Calculated properties

According to r2SCAN+rVV10, the (0001) surface plane of molybdenum diselenide (MoSe2) in P-6m2, hexagonal (Se-terminated, with Mo beneath, from the bulk band edges) has an IP of 5.43 eV.